Computed values

We ran r2SCAN on a C vacancy with added H near the interface of nitrided SiO2 on the polar faces of 4H-SiC (3.8 Å into the 4H-SiC from interface 1, the Si face, (0001), of 4H-SiC against nitrided SiO2) (remark: one site in one model; the passivant doesn't stay bonded at the defect; the defect moves or rebonds away from this site; the same calculation in HSE06 missed its lab check) and found that its Fermi level above the 4H-SiC VBM at which charge states 0 and -1 have equal formation energy is 1.98 eV.